DFT results

TmMn6Ge6 (P6/mmm)
functional: r2SCAN meta-GGA
ε1 at 633 nm: 4.7
imaginary dielectric function ε2(633 nm): 25

BiCrO6Pa (P-31c)
functional: r2SCAN meta-GGA
separation of the two highest valence bands in the VBM spin channel: 0.03 eV

Ca2Pt2Si (Fdd2)
functional: r2SCAN meta-GGA
σ_abs/V for a small spherical nanoparticle in water at λ = 400–700 nm: 24 μm²/μm³
σ_abs/V for a small spherical nanoparticle in water at λ = 700–1350 nm: 5.2 μm²/μm³

CsK2MoS4 (Fmm2)
functional: r²SCAN+rVV10
separation of the two highest valence bands in the VBM spin channel: 0.00 eV

AlCuSrZn (R3m)
functional: r2SCAN meta-GGA
average Bader charge of Sr: 1.35 e
average Bader charge of Cu: -1.29 e
average Bader charge of Zn: -0.93 e
average Bader charge of Al: 0.87 e

AuRhSb6 (C2/m)
functional: r²SCAN+rVV10
free-carrier plasma frequency: 3.05 eV
root-mean-square Fermi velocity: 4.41 ×10⁵ m/s
ρ·λ: 25.4 ×10⁻¹⁶ Ω m²
lowest free-carrier plasma energy: 2.79 eV
ħω_p (max): 3.38 eV
resistivity scaling figure of merit ρλ for the best axis: 22.0 ×10⁻¹⁶ Ω m²

C8H5N4NaO4 (P-1)
functional: r²SCAN+rVV10
modulus of elasticity in shear: 8.1 GPa
Young's modulus E: 21.3 GPa
ν: 0.31
volumetric mass density: 1.65 g cm⁻³
bulk modulus (K): 15.0 GPa
AU: 4.1

CaSc2Y (P4mm)
functional: r2SCAN meta-GGA
site-resolved magnetic moment (Y): -0.44 μB

CoRhSb2 (Pnnm)
functional: r2SCAN meta-GGA
maximum local spin magnetic moment μ_spin within a sphere: 1.01 μB

Zr3Bi2Te (Cmcm)
functional: r2SCAN meta-GGA
remark: metallic, and in good metals electrons carry most of the heat
K/μ: 1.54
longitudinal wave velocity: 4.33 km/s
speed of sound (transverse waves): 2.56 km/s
vm: 2.83 km/s
ΘD: 289 K
minimum phonon thermal conductivity: 0.62 W/m-K

Co4Hf5Pd (P4/mmm)
functional: r2SCAN meta-GGA
Hf 5d contribution to N(EF) in states per eV per Hf atom: 0.69
Co 3d contribution to N(EF) in states per eV per Co atom: 0.20
Pd 4d contribution to N(EF) in states per eV per Pd atom: 0.32

NaNp5S8 (I-4)
functional: r2SCAN meta-GGA
average volume per atom: 22.1 A^3/atom